Calculations on an ordered monolayer of the carboxylic acid C9H18O2 (R-COOH → RCOO* + ½ H2, R = octyl) on clean Cu(111) (molecular coverage 4.55 nm⁻², 1 per periodic cell) with optB88-vdW on rev-vdW-DF2 geometries (remark: not checked against measurements; noisy by about 0.05 eV) yield a work function of the surface without the monolayer of 5.09 eV.
With LAK on r²SCAN geometries, we obtain for an In atom (bonded to 5 O; to 6 O without the defect; 2.42 Å from the defect) at an O vacancy (charge +2; the missing O was bonded to 2 In, 1 Ga and 1 Zn; nearest metals Zn at 2.0 Å, In at 2.4 Å, Ga at 2.6 Å, In at 2.8 Å and Zn at 3.2 Å) in amorphous InGaZnO4 (cooled at 3 K/ps) (remark: such values missed their lab check, which had only other elements; a learned potential made the glass) a ¹¹⁵In C_Q of 253 MHz.
With r²SCAN+rVV10, we obtain for HfO2 in the tetragonal P42/nmc structure with Mg replacing 3.12% of the cations, charge-balanced by vacancies on 1.56% of the O sites (lattice-matched to the polar phase's (001) plane under 0% biaxial strain, own minimum-energy orientation, cation disorder from a single Hf31MgO63 SQS) (remark: not checked against measurements; the tetragonal cell is distorted, and is tetragonal only on average; the atoms moved further after the cell was relaxed, which leaves some stress) a shortest pseudocubic lattice parameter of 5.015 Å, an intermediate pseudocubic lattice parameter of 5.067 Å and a pseudocubic long-axis length of 5.223 Å.
With rev-vdW-DF2, we obtain for P substituting for one Ru atom at a depth of 0.7 Å in Ru(10-10) (relaxed P position: off-site) a P height above the topmost atoms of the clean surface of 0.35 Å, a distance of P from the ideal lattice position of 1.04 Å, a d_min(P–Ru) of 2.46 Å, a P Bader charge of -0.27 e and a maximum host-atom displacement Δr_max of 0.11 Å.